Simulation summary

With DD-r2SCAN, we obtain for a complex of a scandium dopant on a silicon site and a nitrogen dopant on a carbon site in 4H-SiC (lowest-energy configuration for each charge state) (remark: not checked against measurements) a lowest eigenvalue of the elastic dipole tensor in charge state 0 (positive for lattice expansion) of 3.5 eV, a second-largest principal component of the elastic dipole tensor for charge state 0 (positive if the defect expands the lattice) of 9.7 eV and a highest principal component of the elastic dipole tensor, P_max (charge state 0, positive for expansion of the host) of 15.3 eV.